Crystal; Symmetry; Case; Method; Result
Al₂SeS; R3m; ordered, space group R3m, 0% unlike pairs; PBE+D3(BJ); volume per atom 22.9 Å³ per atom
NaBiTi₂O₆; P4mm; +0.5% isotropic strain within the (001) plane; SevenNet-l3i5+D3(BJ) (machine-learned potential); "strain energy per atom 0.218 meV/atom; ⟨σ∥⟩ (tension positive) 0.589 GPa"